DFT results

crystal, symmetry, system, functional, remark, result
Pd6ZnZr, "P4/mmm, tetragonal", "neutral vacancy on the zinc sublattice (VZn), periodic cell with 32 atoms", optB88-vdW, -, density of states within about 0.4 eV of the Fermi level 0.697 states/eV per atom
ZrAuGaSn, Pmmm, "neutral Au-on-Zr antisite, 32-atom cell", r²SCAN, -, density of states within about 0.4 eV of the Fermi level 0.409 states/eV per atom
Ag7Sn, "Fm-3m, cubic", "neutral silver self-interstitial (Ag_i), periodic cell with 32 atoms", r2SCAN+rVV10+SOC, doubtful, density of states within about 0.4 eV of the Fermi level 0.280 states/eV per atom
AlCu3, "Pm-3n, cubic", "aluminum-site lead (PbAl), site fraction 1/8", GGA-PBEsol, -, density of states within about 0.4 eV of the Fermi level 0.254 states/eV per atom
InTa7, "Cmmm, orthorhombic", "indium-site mercury (HgIn), 25% Hg doping", HSE, -, density of states within about 0.4 eV of the Fermi level 0.629 states/eV per atom
Mg4PdZn2, R-3m, "Pb substituting for Mg (7-fold site), 1 in 16", LDA, -, density of states within about 0.4 eV of the Fermi level 0.335 states/eV per atom
MnFe3Te4, P-43m, -, HSE, not the ground state, density of states within about 0.4 eV of the Fermi level 0.265 states/eV per atom; spin polarisation near the Fermi level 73.37 %; largest spin moment on one atom 3.908 μB
FeSc2SiSn, "C2/m, monoclinic", -, LDA, -, density of states within about 0.4 eV of the Fermi level 0.688 states/eV per atom